Simulation summary

Compound  Space group  Case  Theory  Remark  Net magnetic moment [μB per atom]
CoIr3Ni2Si3  P3m1  -  r²SCAN  -  0.39
EuSrSeTe  R3m  -  PBE  -  1.75
PtNi<sub>4</sub>  C2/m  alternating spin-up and spin-down (010) planes  PBE  -  0.00
CsCl-type CoSi  -  +2.4% (111) biaxial strain  PBE  -  0.31
Sr<sub>2</sub>Mn<sub>2</sub>O<sub>5</sub>  P4/mmm  alternating spin-up and spin-down (100) planes  PBE  -  0.00
LiVO<sub>2</sub>  P4/mmm  -  PBEsol  not the ground state  0.30
MnFe<sub>3</sub>  P4/mmm  -  PBE  -  1.84
CsMnI<sub>3</sub>  P6<sub>3</sub>/mmc  -  r2SCAN+rVV10  -  0.00
Cr2SeTe  P4mm  +2.4% uniaxial strain along [100], other dimensions held  PBEsol  -  0.19
W2CrO9  P4/mmm  -  r²SCAN  -  0.00
CuAlCr<sub>4</sub>S<sub>8</sub>  F-43m  +1.5% (001) biaxial strain  PBEsol  -  0.86
Fe<sub>3</sub>Co<sub>2</sub>  C2/m  -1% (010) biaxial strain  PBE  -  2.26
CsLiMn<sub>3</sub>O<sub>6</sub>  C2  -  PBE+U  -  0.27
Li<sub>2</sub>VSe<sub>2</sub>  Fmm2  -  PBE  -  0.60
Cr2HfSi2  Pbcm  -  PBE  -  0.18
MnFe<sub>4</sub>Co<sub>3</sub>  Cmm2  +1.5% (001) biaxial strain  PBE  -  2.13
MnFe2PtNi8  Pmmm  -  WC  -  1.23
La<sub>4</sub>Mn<sub>3</sub>FeSi<sub>4</sub>  Pmm2  +3% (001) biaxial strain  WC  -  0.40
CdMnTe2  R3m  -2.25% uniaxial strain along [11-20]  PBE  not the ground state  1.25
YbCrMnBi<sub>2</sub>  P3m1  +1% (0001) biaxial strain  PBE  4f moments left out  0.10
Mn<sub>7</sub>SnO<sub>12</sub>  R-3  -  r²SCAN  -  1.35
K<sub>2</sub>CoI<sub>4</sub>  P2<sub>1</sub>/m  -  PBEsol  -  0.43
Ta<sub>3</sub>Ti<sub>3</sub>C<sub>4</sub>  P3m1  -  LDA  -  0.00
NiVAs2  Pmn21  +1.6% uniaxial strain along [100]  WC  -  0.23